CaAl2Si2-type BaMg2As2 in P-3m1 was studied in derived from HSE06, and from the study of doping limits (r2SCAN+rVV10, against HSE06's band edges), where its doping-limit window width equals 2.42 eV.
Within RPBE against the same structure relaxed again, HfZrN2 in R-3m (compare: structure) is found to have a RPBE energy relative to the lower-energy structure reported for its trial of 33 meV per atom.
The (1̄12) surface of triclinic BiNiO₃ was studied in r2SCAN+U+rVV10, where its surface energy σ equals 1.16 J m⁻².
Within r2SCAN+rVV10, orthorhombic PrGaO₃ is found to have a mass density of 7.39 g/cm³ and a ΔE vs. competing phases of -30 meV per atom. In experiments on PrGaO3 (Pnma), the density is 7.399 g/cm³ (perovskite, from unit-cell volume).
triclinic LaNb₂O₆ in P1̄ was studied in r²SCAN, where its shear modulus G equals 48 GPa and its Young's modulus equals 128 GPa.
Within r²SCAN, the (101̄) surface of triclinic Bi₄CdO₈ in P1̄ is found to have a surface energy σ of 0.14 J m⁻².
Within r2SCAN+rVV10, orthorhombic Cd₃Zn₂TeSe₄ in Imm2 is found to have a mass density of 5.64 g/cm³, a ΔE vs. competing phases of 29 meV per atom and an E_coh per atom of 2.76 eV per atom.
orthorhombic TiIr in Cmmm was studied in r²SCAN, where its net magnetization equals 0.00 μB per atom.